Computed values

| Formula | Space group | System | Functional | Length of the most stretched Cd–Se bond at 0% tensile strain [Å] | Length of the most stretched Cd–Se bond at 1% tensile strain [Å] | Length of the most stretched Cd–Se bond at 2.5% tensile strain [Å] | Length of the most stretched Cd–Se bond at 5% tensile strain [Å] | Length of the most stretched Cd–Se bond at 7.5% tensile strain [Å] | Length of the most stretched Cd–Se bond at 10% tensile strain [Å] |
|---|---|---|---|---|---|---|---|---|---|
| CdSe | F-43m | in tension along [111], other stresses relaxed | r2SCAN | 2.654 | 2.662 | 2.674 | 2.699 | 2.732 | 2.774 |